DFT results

Task: estimate the DFT-r2SCAN result for Al3AsSb2 (P3m1).
Answer: calculated widest gap near the Fermi level 0.705 eV and calculated gap between filled and empty levels 0.705 eV

Task: estimate the HSE06@PBE result for the point defect Se_{Cl} in Na2HCl (C2/m) (under +0.5% of biaxial strain in the (10-10) plane ({211} on the underlying cubic axes), 1 in 9).
Answer: calculated widest gap near the Fermi level 3.144 eV, calculated gap between filled and empty levels 1.288 eV, net spin moment of the cell 1 μB and largest spin moment on one atom 0.333 μB